harmonic transition-state theory on RPBE//rev-vdW-DF2 run on Ni(PF3)4* → Ni(PF3)3* + PF3* on the (111) face of NiSi, Ni/Si-terminated, with 1.9 PF3 nm⁻² preadsorbed, supercell area of 1.54 nm² (remark: may be too fast, as any rise to the separated fragments isn't counted; the reactant is unbound in this method, so this means little) finished: base-10 logarithm of the forward reaction rate constant in s⁻¹ at 200 °C = -10.0, base-10 logarithm of the forward reaction rate constant in s⁻¹ at 300 °C = -6.3, base-10 logarithm of the forward reaction rate constant in s⁻¹ at 400 °C = -3.6
DFT-r2SCAN run on Ta2N in P-3m1, free-standing 1.15 nm diameter [2-1-10] nanowire, 24 atoms per repeat, as Ta16N8 (remark: magnetic here, unlike the bulk, perhaps spuriously) finished: N(EF) = 0.476 states/(eV atom)
HISS run on α-quartz SiO2 in P3221, B on Si's site next to interstitial Cu, net spin 1 μB at charge +1 and 0 μB at charge 0 (remark: such values missed their lab check) finished: reorganisation energy λ for q = +1, starting at the q = 0 equilibrium geometry = 1.30 eV, Huang–Rhys factor in charge state +1, starting from the geometry of charge state 0 = 55, effective phonon energy at charge +1, +1/0 configuration coordinate = 19 meV, reorganisation energy λ for q = 0, starting at the q = +1 equilibrium geometry = 1.35 eV, Huang–Rhys factor in charge state 0, starting from the geometry of charge state +1 = 61, effective phonon energy at charge 0, +1/0 configuration coordinate = 17 meV
r²SCAN+rVV10 on rev-vdW-DF2 geometries run on bare (111)-oriented rhodium surface, ordered monolayer of the alkyne C12H5F17 (R-C≡CH → RCC* + ½ H2, R = 1H,1H,2H,2H-perfluorodecyl), packing density 3.22 molecules/nm², 2 per supercell (remark: this kind of calculation missed its lab check; such changes were mostly too negative) finished: work function difference (coated minus uncoated) = 0.10 eV
rev-vdW-DF2 with HSE06 band edges run on Al2SbAs in P-4m2, substitutional In on the Al site (In_Al), ordered structure, atoms exchanged with the bulk elements (remark: not checked against measurements) finished: ΔHf (EF = E_VBM + Eg/2) = 0.56 eV, favored charge state for the Fermi level at the gap center = 0.00 e
r²SCAN+rVV10//rev-vdW-DF2 run on reaction I2* → 2 I* on Al-terminated D023-ZrAl3(110) (remark: not checked against measurements) finished: ΔE_rxn (species adsorbed separately) = -2.65 eV
DFT-r2SCAN run on TiSi2 in Cmcm, self-supporting film (orientation (110), thickness 0.8 nm), [1-10] transport at 300 K, 14-atomic-layer slab with two Si-terminated surfaces, each cleaved 0.40 Å above the underlying Si layer (remark: not checked against measurements) finished: conductance per unit width in the ballistic limit = 4.25 G₀/nm, area-normalized ballistic conductance = 0.413 ×10¹⁵ S/m², area-normalized ballistic conductance relative to bulk = 1.74, (σ/τ)/(σ/τ)_bulk at equal constant τ = 1.30
optB86b-vdW on r²SCAN geometries run on TiC in Fm-3m, K migration by the vacancy mechanism, on Ti's site, paired with a vacancy of Ti, rich limits set by the pure elements or spontaneous vacancies, ignoring other compounds (remark: the same calculation in r2SCAN missed its lab check; an upper bound; a lower path may be missing; diffusion in real samples may be far faster) finished: activation energy of diffusion with equilibrium vacancies, Ti-rich = 5.92 eV, activation energy of diffusion with equilibrium vacancies, C-rich = 5.06 eV
HSE06 on r²SCAN+rVV10 geometries run on held-flat layered hexagonal AlN with O on the anion sublattice (6.25% of sites) and compensating vacancies on the cation sublattice (2.08% of sites), clamped to the wurtzite phase's (0001) plane at -2% biaxial strain, Al47N45O3 cell (remark: not checked against measurements) finished: energy difference from the wurtzite film, E − E_film(wurtzite) = 562.1 meV per formula unit
r²SCAN+rVV10 run on OSG network (SiCOH) of composition Si22C22O33H66 with as many CH3 groups as silicon atoms, reaction Si-O + CH3OH → Si-OCH3 + H-O of one molecule with one Si-O bond, TS, one typical site with d(Si–O) = 1.63 Å and ∠Si–O–Si = 148° before reaction, attacked Si bound to 3 O + 1 C, leaving O to 2 Si (remark: the glass is a bond-switching model) finished: imaginary vibrational frequency with the remaining glass atoms frozen = 85 1/cm, Si···O separation of the attacked centre and the leaving atom = 1.93 Å, internuclear distance r between the attacked silicon and the oxygen of the attacking molecule = 1.84 Å, separation between the incoming molecule's O and the transferred H = 1.36 Å, distance between the leaving-group oxygen and the transferring hydrogen = 1.09 Å
HSE06 on r²SCAN geometries run on amorphous In-Ga-Zn-O (In:Ga:Zn = 3:2:1), O atom (of a hydroxyl; neighbours Ga at 1.96 Å (which has 5 O), Ga at 1.98 Å (3 O), In at 2.42 Å (5 O); H at 1.019 Å; 1.02 Å from the defect) at interstitial H (charge -1; as a hydroxyl; nearest metals Ga at 2.3 Å, In at 2.5 Å, Ga at 2.5 Å, In at 2.6 Å and In at 2.9 Å) (remark: such values missed their lab check; a learned potential made the glass; metals trap two of the electrons, and in HSE06 such forms are almost never as stable as charge +1; includes a lasting rearrangement of the glass) finished: ¹⁷O quadrupolar coupling constant C_Q = -3.30 MHz, EFG asymmetry parameter η = 0.70
rev-vdW-DF2 run on adsorbed nitrogen atom on a ruthenium (0001) surface already carrying 1.9 cyclopentadienyl ligands per square nanometer, supercell area of 1.59 nm² (remark: this method missed its lab check on clean surfaces) finished: E_form using NH3 gas and H2 gas as references = -0.34 eV
r²SCAN-D4//ωB97X-D3(BJ) run on gas-phase abstraction Rh(EtCp)(chd) + CH3 → Rh(cyclo[CH2CHCHCHCHCH])(EtCp) + CH4, chd: 1,3-cyclohexadiene (remark: the same calculation in ωB97M-V missed its lab check on transition metals' reaction enthalpies) finished: 298 K reaction enthalpy = -87.8 kJ/mol
PBEsol on HSE06 geometries run on SiO2/Si(001) interface, Si dangling bond (backed by three Si, a centre of the Pb family) (charge 0; spin moment 1 μB; 1.0 Å into the Si from the interface; nearest its centre are Si at 0.0 Å, Si at 2.3 Å and Si at 2.4 Å) in a stack (remark: atoms' shifts narrowly missed their lab check; one small model of the interface) finished: change in initial-state Si 2p binding energy caused by the defect at one atom 3.9 Å from its centre = 0.01 eV, change in initial-state O 1s binding energy caused by the defect at one atom 3.9 Å from its centre = 0.00 eV, defect-induced initial-state Si 2p binding-energy shift averaged over 2 atoms 4.0 Å from the defect center = 0.00 eV, change in initial-state O 1s binding energy caused by the defect at one atom 4.1 Å from its centre = -0.01 eV, change in initial-state O 1s binding energy caused by the defect at one atom 4.2 Å from its centre = -0.01 eV
DFT-r2SCAN run on amorphous In-Ga oxide (In:Ga = 1:1), O atom (bonded to 4 In; 3.24 Å from the defect) at an O vacancy with one H 2.5 Å away (charge -1; as H on metal; the missing O was bonded to 3 In; the metals nearest to the vacant site are In at 1.6 Å, In at 1.9 Å, In at 2.2 Å, Ga at 3.2 Å and In at 3.5 Å) (remark: such values missed their lab check; a learned potential made the glass; metals trap two of the electrons, and in HSE06 such forms are almost never as stable as charge +1; the sign means little, as η is near 1) finished: ¹⁷O quadrupolar coupling constant C_Q = -2.30 MHz, EFG asymmetry parameter η = 0.99
LAK ΔSCF on r²SCAN geometries run on a-InZnO (In:Zn = 2:1), In atom (neighbours O at 2.15, 2.16, 2.26, 2.26, 2.29 and 2.35 Å; nearest metal In at 3.12 Å), defect-free, melt-quenched sample 5 (remark: not checked against measurements; a learned potential made the glass) finished: ΔEB(In 3d) with respect to the pristine-film In average = 0.19 eV